{"compound": "MgCoF6", "space_group": "R-3", "system": "start: HSE06", "method": "G0W0 from HSE06", "QP energy gap E_g from HSE06-based G0W0 [eV]": 4.87, "smallest direct QP gap between same-spin bands from one-shot GW on HSE06 [eV]": 4.88, "energy separation between spin-up and spin-down conduction band minima from one-shot GW on HSE06 [eV]": 0.00, "valence band edge spin splitting (HSE06+G0W0) [eV]": 0.00}
{"compound": "Fe2MgCu3O8", "space_group": "C2/m", "system": "start: HSE06", "method": "G0W0 from HSE06", "QP energy gap E_g from HSE06-based G0W0 [eV]": 1.24, "smallest direct QP gap between same-spin bands from one-shot GW on HSE06 [eV]": 1.75, "energy separation between spin-up and spin-down conduction band minima from one-shot GW on HSE06 [eV]": 2.22, "valence band edge spin splitting (HSE06+G0W0) [eV]": 0.52}
{"compound": "VAl2O5", "space_group": "Cmcm", "system": "start: HSE06", "method": "G0W0 from HSE06", "QP energy gap E_g from HSE06-based G0W0 [eV]": 2.87, "smallest direct QP gap between same-spin bands from one-shot GW on HSE06 [eV]": 2.87, "energy separation between spin-up and spin-down conduction band minima from one-shot GW on HSE06 [eV]": 0.67, "valence band edge spin splitting (HSE06+G0W0) [eV]": 1.92}
{"compound": "pyrophanite (TiMnO3)", "space_group": "R-3", "system": "start: HSE06", "method": "G0W0 from HSE06", "QP energy gap E_g from HSE06-based G0W0 [eV]": 4.19, "smallest direct QP gap between same-spin bands from one-shot GW on HSE06 [eV]": 4.25, "energy separation between spin-up and spin-down conduction band minima from one-shot GW on HSE06 [eV]": 0.00, "valence band edge spin splitting (HSE06+G0W0) [eV]": 0.00}